Simulation summary

We ran vdW-DF-cx on orthorhombic Ba2Sr2SbBr5 (space group Immm, No. 71) and found that its ΔH_f is -2.26 eV per atom.
We ran PET-OMat-S (machine-learned potential) on austenite Mn2NiGa (remark: doubtful: the cell is unstable against strain in DFT) and found that its K_0 is 150 GPa.
When BaCaSbF (space group P4/nmm) is calculated with BEEF-vdW, the mean atomic volume is 30.9 Å³/atom.
When rhombohedral ordered Si0.25Ge0.75 (space group R3m, No. 160) is calculated with rev-vdW-DF2, the mean atomic volume is 23.0 Å³/atom.